Simulation summary

compound  space group  method  remark  net magnetic moment μ [μ_B/atom]
monoclinic KCr3O8  C2/m  r2SCAN+U  -  0.00
Sc3Co3SnSi2  P-62m  r2SCAN meta-GGA  -  0.00
trigonal BaMn3Se4  P3_121  r2SCAN meta-GGA  the magnetic order is undecided  0.21
rhombohedral Mg3B18C2  R-3m  r2SCAN meta-GGA  -  0.00
orthorhombic Ni9Ge  Amm2  r2SCAN meta-GGA  -  0.51
monoclinic Ti2ReO6  P2_1/c  r2SCAN+U  -  0.00
orthorhombic Sr2TiSiO6  P2_12_12_1  r2SCAN+rVV10  -  0.00
Na3Ba3GaAs4  P63mc  r2SCAN meta-GGA  -  0.00
orthorhombic Zn3TiO5  Pmn2_1  r2SCAN meta-GGA  -  0.00
tetragonal Hf3V2C2  I4/mmm  r2SCAN meta-GGA  -  0.00
orthorhombic Si3O5NH  Fmm2  r2SCAN+rVV10  -  0.00
ZrCo3Ge3  C2/m  r2SCAN meta-GGA  -  0.00
orthorhombic CoSnF7  C222_1  r2SCAN+U+rVV10  -  0.00
rhombohedral CrNb4S8  R3m  r2SCAN+rVV10  the magnetic order is undecided  0.22
tetragonal VCr2Cu  P4mm  r2SCAN meta-GGA  the magnetic order is undecided  0.00
tetragonal AlPO4 (aluminum orthophosphate)  I4_1/amd  r2SCAN meta-GGA  -  0.00